Mg2GaGe in P2_1/m | r2SCAN meta-GGA | formation energy -0.18 eV/atom
InSb (indium monoantimonide) in P4_2/mnm, (001) face, thickness t = 11.6 Å | DFT (PBEsol) | specific surface energy 0.38 J/m2
4H-zinc monosulfide, Sb dopant on a Zn site (site 2 of 2), 25% Sb doping | r2SCAN meta-GGA | unit-cell parameter a 3.758 Å | length of lattice vector c 14.02 Å | mean distance between the dopant and its 4 nearest neighbours 2.791 Å | relative variation of the volume per atom 9.579 %
monoclinic fergusonite lutetium orthoniobate, vanadium dopant on a Nb site, 1 of 4 replaced | DFT (PBEsol) | theoretical max. energy gap near E_F 2.697 eV | theoretical energy of the lowest unoccupied state relative to the highest occupied state 2.697 eV
FePt5Zn4 in P4/mmm, (110) surface, 6.0 Å film | HSE06 hybrid DFT (remark: doubtful) | average DOS within approximately ±0.2 eV of the Fermi level 0.170 states/eV per atom | spin polarization near E_F -9.89 %
Ru5Al6 in C2/m, neutral Ru self-interstitial, 33-site supercell | r2SCAN+D3(BJ)-ATM | average DOS within approximately ±0.4 eV of the Fermi level 0.683 states/eV per atom
In6Al2Sb5PAs2 in Imm2 | PET-OMAD-S+D3(BJ) (machine-learned potential) | V/N 29.3 Å³/atom
Pd6Sn2Te in P-62m, Ag dopant on a Pd site (13-fold site), 1 of 18 replaced | DFT (PBEsol) | substitutional energy 0.82 eV
RuNbO4 in I4_1md, (110) face, thickness t = 9.6 Å | r2SCAN meta-GGA | specific surface energy 1.37 J/m2
Au2AgIn2 in Pmmn, neutral In-site vacancy (10-fold site), 30-atom simulation cell, with respect to the elemental phases | PET-OMat-S (machine-learned potential) | E_form 1.00 eV
Ti3Nb2Ru5 in P4/mmm, (110) face, thickness t = 8.7 Å | DFT (PBEsol) | average DOS within approximately ±0.2 eV of the Fermi level 0.742 states/eV per atom
Fe3Ni20B6 in Fm-3m, neutral B-site vacancy, 29-site supercell | PBEsol+DMFT | highest long-lived on-site d-electron moment in the paramagnetic (PM) phase 2.769 μ_B | largest instantaneous d-electron local moment 2.929 μ_B
Ni3Fe in P6_3/mmc, (0001) face, thickness t = 8.0 Å | HSE06 hybrid DFT | largest atomic spin magnetic moment 3.476 μ_B
YNi2CuGa4 in R-3m, (10-10) face, thickness t = 3.5 Å | DFT (PBEsol) | theoretical electronic band gap 0.00 eV
PbO2 (plumbic oxide) in Pnnm | M08-HX (remark: doubtful) | theoretical max. energy gap near E_F 2.767 eV | theoretical energy of the lowest unoccupied state relative to the highest occupied state 2.767 eV [measured: PbO2 (β, P42/mnm): optical gap 1.7 eV]
MgZn5S3Te3 in P3m1, neutral Te vacancy (site 3 of 3), 36-atom cell | HSE06 hybrid DFT | theoretical max. energy gap near E_F 1.094 eV | theoretical energy of the lowest unoccupied state relative to the highest occupied state 1.094 eV
Hf4SiN2 in Cmcm, Al substituting for Si, 1 in 4 | r2SCAN meta-GGA | substitutional energy 1.04 eV
TaCo2Ni in R-3m | EAM (force field) | lowest zone-centre optic mode frequency (negative when imaginary) 95.05 cm⁻¹
TiTa2NbC4 in R3m, neutral Nb-on-Ta antisite defect (site 1 of 2), 32-site supercell | r2SCAN meta-GGA | average DOS within approximately ±0.4 eV of the Fermi level 0.310 states/eV per atom
Ru5Rh in C2/m, (100) surface, 9.4 Å film | r2SCAN meta-GGA | nearest-neighbor distance averaged over all atoms 2.568 Å | film thickness t from the outermost nuclear positions 8.728 Å | minimum distance between any two atoms 2.485 Å
TiIrCoAl in F-43m, Cu dopant on an Ir site, 1 of 8 replaced | DFT (PBEsol) | substitutional energy 1.48 eV
Fe3Co5Pd2 in P3m1 | EAM (force field) | Hill-averaged shear modulus G_H 49.06 GPa | modulus of elasticity (Hill average) 133.5 GPa | C11 229.2 GPa | C12 150.0 GPa | C13 102.1 GPa | C33 268.8 GPa
GdTaO4 in P2/c, (010) surface, 5.5 Å film | DFT (PBEsol) | CBM depth below vacuum 4.05 eV
ScZrTiAl in P4/nmm, neutral Zr-on-Al antisite defect, 32-atom simulation cell, with respect to the elemental phases | OFR2 (remark: doubtful: it includes the strain energy of another functional's geometry) | E_form 1.56 eV
La2Pd3TiSn4 in C222, Pb dopant on a Sn site (site 2 of 3), 1 of 12 replaced | SevenNet-0 (machine-learned potential) | substitutional energy 0.59 eV
Mg2PdSn2 in I4_1/amd, (001) face, thickness t = 14.7 Å | r2SCAN+D3(BJ)-ATM | work function φ 4.03 eV
Rh2Pd in P-3m1 | r2SCAN meta-GGA | average DOS within approximately ±0.4 eV of the Fermi level 1.535 states/eV per atom
CaIrZn2 in Cmcm | PET-OMat-S (machine-learned potential) | Hill-averaged shear modulus G_H 24.73 GPa | modulus of elasticity (Hill average) 62.39 GPa | highest zone-center phonon frequency of the computed cell 204.5 cm⁻¹ | Hill-averaged Poisson ratio 0.261 | speed of sound (longitudinal, polycrystalline) 3.144 km s⁻¹ | transverse sound velocity v_t of the polycrystalline aggregate 1.787 km s⁻¹
ScSH in P-6m2, (11-20) face, thickness t = 6.9 Å | TASK | CBM depth below vacuum 3.09 eV
FrTlCl3 in R-3 | HSE06 hybrid DFT | theoretical energy of the lowest unoccupied state relative to the highest occupied state 2.191 eV
BaSr2CaO4 in P4/mmm | DFT-LDA | Debye temperature from elastic constants 434.9 K
Sc2Te3 (scandium sesquitelluride) in C2/m, neutral Te-site vacancy (site 2 of 2), 30-atom simulation cell, Te-rich chemical potentials | DFT-LDA (remark: doubtful: it includes the strain energy of another functional's geometry) | E_form 3.16 eV